Simulation summary

Compound; Space group; System; Functional; Remark; Result
Si(111) (top Si atoms each bonded to one OH) after replacing 2.6 OH/nm² with Cl; -; reaction OH(surface) + HCl(g) → Cl(surface) + H2O(g), 1.15 nm² cell; RPBE//r²SCAN+rVV10; r2SCAN+rVV10 missed its lab check on metals; "average ΔE of reaction over the coverage range from zero to the present coverage -0.14 eV; ΔE_r averaged over the coverage interval starting at 0.9 nm⁻² and ending at this coverage -0.13 eV"
Mg substituted for Si at the (113) twin boundary in TiSi₂ (C54 structure); -; 2.79 solute atoms per nm², with a the shortest axis and c the longest; PBEsol + Landauer transport; "the same calculation in r2SCAN missed its lab check on pure metals' clean boundaries; may not be converged"; "solute-induced increase in specific grain boundary resistance 0.23 fΩ m²; resistance–area product (RA) 1.89 fΩ m²; mean probability of electron backscattering at the interface 53.1 %; Landauer–Büttiker conductance per unit area 0.2811 ×10¹⁵ S/m²"
InP; #216; In-site Ni in the core of the 90° In-core Shockley partial, Burgers vector 1/6⟨112⟩, line along ⟨110⟩, glide plane (111), core structure: glide set, with the double-period reconstruction, one defect per 16.7 Å of line; r2SCAN meta-GGA; -; "d_NN(Ni) at the dislocation core, q = +2 2.20 Å; Löwdin atomic charge of Ni at the dislocation core (defect charge state +2) 0.64 e; Hirshfeld moment on the Ni atom at the dislocation core (q = +2) 0.73 μB; distance from the dislocation core center to the most stable site, q = +2 1.2 Å; percentage excess in Voronoi volume, in the pristine core, at its preferred site in charge state +2 4.5 %"
COOH on Rh(211) in the presence of preadsorbed acac (1.7 ligands/nm²); -; 1.78 nm² cell, acac: acetylacetonate; RPBE//rev-vdW-DF2; the same calculation in rev-vdW-DF2 missed its lab check on clean surfaces; formation energy E_f with respect to gaseous H₂O, CH₄ and H₂ 1.50 eV